First-principles data

Compound  Space group  System  Theory  Remark  Result  lab value
Hf4Zr2CoBi2  Amm2, orthorhombic  -  DFT-HSE06  -  average volume per atom 21.4 Å³/atom  -
(100)-oriented ordered Zr0.5Ti0.5O2 surface  P-421m, tetragonal  9.4 Å thick film  DFT-PBEsol  -  surface energy γ 0.95 J m-2  -
(100)-oriented IrRh3 surface  I4/mmm, tetragonal  7.6 Å thick film  PET-MAD-S 1.6 (machine-learned potential)  -  surface energy γ 2.72 J m-2  -
ZrAu2Ga  -  (110) thin film, around 9 angstroms thick, outermost gold swapped out for palladium  DFT-PBEsol  -  mean nearest-neighbour distance 2.682 Å; thickness excluding van der Waals radii 6.971 Å; nearest-neighbor distance between a substituted site and the rest of the film 2.609 Å  -
(010)-oriented Sr2YSbO6 surface  P21/c, monoclinic  8.8 Å thick film  r²SCAN+SOC  -  E_vac − E_VBM 5.90 eV  -
(11-20)-oriented CsRhSe2 surface  P-3m1, trigonal  9.7 Å thick film  DFT-r2SCAN  -  calculated smallest valence-to-conduction band gap at the same k-point 0.457 eV  -
Pt7AlGe2  I4/mmm  (100) surface, 7.9 Å film  DFT-PBEsol  -  E_vac − E_F 5.14 eV  -
Ba2MgAs2  Cmc21  (100) surface, 9.1 Å film  DFT-PBEsol  -  electron affinity 2.72 eV  -
Zr5Ga3  -  (101) thin film, around 7 angstroms thick, outermost gallium swapped out for indium  DFT-PBEsol  -  density of states within about 0.2 eV of the Fermi energy 1.201 states/eV per atom  -
Li2CdSiTe4  I-42m  -  PET-OMAD-S (machine-learned potential)  -  formation enthalpy -0.48 eV atom⁻¹  -
CsSnBi  P63mc, hexagonal  -  N12  doubtful: it includes the strain energy of another functional's geometry  formation enthalpy -0.21 eV atom⁻¹  -
(110)-oriented TiRu5Si4 surface  P4/mmm, tetragonal  8.3 Å thick film  DFT-HSE06  -  calculated VBM–CBM gap 0.00 eV  -
(001)-oriented Rh5Pt2 surface  I4/mmm, tetragonal  13.4 Å thick film  DFT-PBEsol  -  surface energy γ 2.02 J m-2  -
(10-10)-oriented Ca3AuIn3Ge2 surface  P-62m, hexagonal  19.0 Å thick film  r²SCAN+SOC  -  density of states within about 0.2 eV of the Fermi energy 0.282 states/eV per atom  -
Sc2CrIr5B2  P4/mbm, tetragonal  substitutional vanadium impurity at the chromium site, substituted fraction x = 1/4  N12  doubtful  total spin moment per cell 8.95 μB  -
VSn3S3Se5  Pm, monoclinic  ultrathin sheet, layer number N = 1  HSE06+D3(BJ)  doubtful: it includes the strain energy of another functional's geometry  formation enthalpy -0.39 eV atom⁻¹  -
(101)-oriented CrIr surface  P4/mmm, tetragonal  4.3 Å thick film  vdW-DF  -  E_vac − E_F 4.84 eV  -
(0001)-oriented Ir3Cu2 surface  R-3m, rhombohedral  10.7 Å thick film  r²SCAN+SOC  -  density of states within about 0.2 eV of the Fermi energy 1.294 states/eV per atom  -
InNiSn  F-43m, cubic  substitutional copper impurity at the nickel site (Cu_Ni), substituted fraction x = 1/8  DFT (LDA)  doubtful: it includes the strain energy of another functional's geometry  ΔE_sub 0.61 eV  -
LaGa3  C2/m  -  PET-OMat-S (machine-learned potential)  -  Voigt–Reuss–Hill shear modulus 45.36 GPa; Hill Young's modulus E_H 110.1 GPa; Poisson's ratio (Voigt–Reuss–Hill average) 0.213; longitudinal sound speed in the polycrystalline material 4.354 km s⁻¹; polycrystalline transverse sound velocity 2.628 km s⁻¹; θ_D^el 308.7 K  -
(010)-oriented ordered Sn0.5Ge0.25Si0.25 surface  Pm, monoclinic  slab thickness 10.6 Å, H-passivated  DFT-r2SCAN  -  calculated VBM–CBM gap 1.19 eV  -
ZrCuGa  Imm2, orthorhombic  neutral gallium vacancy (V_Ga), supercell size: 24 atoms  rev-vdW-DF2  -  density of states within about 0.4 eV of the Fermi energy 0.737 states/eV per atom  -
MnPd14Ga  P4/mmm, tetragonal  substitutional cadmium impurity at the palladium site (Cd_Pd) (site 2 of 5), substituted fraction x = 1/28  DFT-PBEsol  -  lattice parameter a 5.511 Å; length of lattice vector c 7.666 Å; average of the 12 shortest interatomic distances from the doping site 2.779 Å; atomic volume change ΔΩ/Ω_0 0.790 %  -
HfNb5C4  P-1, triclinic  -  DFT-HSE06  -  density of states within about 0.4 eV of the Fermi energy 0.311 states/eV per atom  -
CsSc3Cu2Te6  C2/m, monoclinic  neutral tellurium vacancy (V_Te) (next to 4 Sc), supercell size: 36 atoms  SCAN+rVV10  doubtful: the moment doesn't fit the electron count, so bands are partly filled on this k-mesh  total spin moment per cell 1.245 μB; maximum local spin moment 0.140 μB  -
(100)-oriented In2Sn5 surface  Immm, orthorhombic  5.0 Å thick film  DFT-HSE06  -  E_vac − E_F 4.05 eV  -
wurtzite-stannite Cu2ZnGeS4  Pmn21  -  DSH  -  calculated widest DOS gap near the Fermi level E_F 2.361 eV; calculated energy of the lowest unoccupied state relative to the highest occupied state 2.361 eV  band gap = 2.25 eV (wurtz-stannite, direct)
orthorhombic magnesium germanium nitride  -  substitutional vanadium impurity at the germanium site, substituted fraction x = 1/8  r²SCAN+rVV10  -  total spin moment per cell 1 μB; maximum local spin moment 0.802 μB  -
Ca3Ir2B  C2/c, monoclinic  neutral calcium vacancy (V_Ca) (3-fold site), supercell size: 24 atoms, reference: pure elements  DFT-HSE06  doubtful: it includes the strain energy of another functional's geometry  E_f 2.06 eV  -
(11-20)-oriented RbGaPH surface  P3m1, trigonal  5.9 Å thick film  DFT (LDA)  doubtful: it includes the strain energy of another functional's geometry  surface energy γ 0.61 J m-2  -
TiSnPtS6  Cm  neutral Ti interstitial, 27-atom cell, from the pure elements  rVV10  -  E_f -1.93 eV  -
TiV3In2C2  P3m1  Ta substituting for Ti, 1 in 4  DFT-HSE06  doubtful: it includes the strain energy of another functional's geometry  ΔE_sub 0.60 eV  -